{"formula": "β-pentalithium aluminate", "xc": "r2SCAN", "C44 [GPa]": 74.6, "C55 [GPa]": 49.4, "C66 [GPa]": 45.9}
{"formula": "monoclinic C12H12CuN4O4", "sg": "C2/c, monoclinic", "xc": "r2SCAN+rVV10", "compression modulus [GPa]": 17}
{"formula": "orthorhombic Cr13W3", "sg": "Amm2, orthorhombic", "xc": "r2SCAN", "Js [T]": 0.004, "Fermi-level spin polarization [%]": -1}
{"formula": "Rh3Ge", "sg": "I4/mcm", "xc": "r2SCAN", "compression modulus [GPa]": 239}
{"formula": "Ca2ZnWO6", "sg": "C2/m", "xc": "r2SCAN", "C44 [GPa]": 56.1, "C55 [GPa]": 62.3, "C66 [GPa]": 51.2, "C15 [GPa]": -22.6, "C25 [GPa]": -2.6, "C35 [GPa]": -24.8}
{"formula": "orthorhombic Rh2SrO4", "sg": "Pmmn, orthorhombic", "xc": "r2SCAN", "b-axis hole effective mass [mₑ]": 4.3, "hole effective mass along [100] [mₑ]": 5.1, "c-axis hole mass mh,c [mₑ]": 11}
{"formula": "rhombohedral InTi2N", "sg": "R3m, rhombohedral", "xc": "r2SCAN", "nearest-neighbour bond length d(Ti–N) [Å]": 2.08, "nearest-neighbour bond length d(Ti–In) [Å]": 2.98}
{"formula": "orthorhombic Np2RbF11", "sg": "Ibam, orthorhombic", "xc": "r2SCAN", "magnetic moment per atom [μB per atom]": 0.00}
{"formula": "rhombohedral MgSbF6", "sg": "R-3, rhombohedral", "case": "121Sb Mössbauer effect", "xc": "r2SCAN", "Sb IS vs. InSb [mm/s]": -2.72, "quadrupolar coupling constant at the Sb nucleus [mm/s]": 0.45, "electric field gradient Vzz at Sb [×10²¹ V/m²]": -1.03, "asymmetry parameter of the electric field gradient at Sb": 0.02}
{"formula": "orthorhombic PdMgEu", "sg": "Pnma, orthorhombic", "xc": "r2SCAN+U", "mean Eu spin moment together with the spin it induces in its surroundings [μ_B]": 7.2}
{"formula": "orthorhombic Sn4Co", "sg": "Ccce, orthorhombic", "xc": "r2SCAN", "average Co Bader charge [e]": -0.44, "average Sn Bader charge [e]": 0.11}
{"formula": "Ca3PdSn3Bi2", "sg": "P-62m", "xc": "r2SCAN+rVV10", "calculated band gap Eg [eV]": 0.00}